Crystal & Space group & System & Functional & Average DOS within approximately ±0.4 eV of the Fermi level [states/eV per atom] & Spin polarization near E_F [%] & Total spin moment per cell [Bohr magnetons] & Largest single-site spin moment (m_max) [Bohr magnetons] \\
\hline
Ni & Fm-3m & Mg substituting for Ni, 1 in 27 & LDA & 1.575 & -55.41 & 14.85 & 0.615 \\